DFT results

We ran r2SCAN on orthorhombic AlPtLa (Pbcm, orthorhombic) and found that its spectral reflectance R(λ) at 450 nm is 53 %, its spectral reflectance R(λ) at 550 nm is 53 %, its spectral reflectance R(λ) at 633 nm is 55 % and its spectral reflectance R(λ) at 650 nm is 55 %.
When monoclinic Ga6IrY2 (C2/m, monoclinic) is calculated with r2SCAN, the mean imaginary dielectric constant ε₂ due to interband transitions at wavelengths of 800 to 2500 nm is 38.